Simulation summary

A recoiling N atom in GaN (P63mc) (wurtzite structure, bonded to 4 Ga, 192-atom cell at 0 K, kicked along [-1 0.57 0.43 0.55], 33° from pointing at a bonded neighbour, on a line that passes 1.1 Å from the Ga atom 1.6 Å ahead, one trajectory after a recoil of 17.2 eV) was studied in r²SCAN molecular dynamics, where its distance between the recoiling atom and its original site 27.06 fs into the recoil equals 2.26 Å, its distance between the recoiling atom and its original site 39.56 fs into the recoil equals 2.58 Å, its distance between the recoiling atom and its original site 58.59 fs into the recoil equals 3.10 Å, its distance between the recoiling atom and its original site 86.89 fs into the recoil equals 3.97 Å, its distance between the recoiling atom and its original site 132.47 fs into the recoil equals 4.27 Å and its distance between the recoiling atom and its original site 195.63 fs into the recoil equals 4.08 Å.